Task: estimate the PBEsol result for geikielite (MgTiO3) (R-3) (remark: doubtful).
Answer: reciprocal of the direction-averaged inverse hole effective mass 2.225 m_e